First-principles data

compound	case	functional	valence band maximum of the slab's upper half relative to vacuum [eV]	vacuum-referenced CBM projected on the upper half of the slab [eV]
AlN(10-10) from a bare start, with 3.2 N per nm² substituted, each by 3 F	A = 0.93 nm² per surface cell	r2SCAN+rVV10	-9.84	-4.46
initially clean α-Al2O3(0001) surface after adsorption of 5.1 HCl molecules per nm²	A = 1.37 nm² per surface cell	HSE06//r2SCAN+rVV10	-9.39	-2.40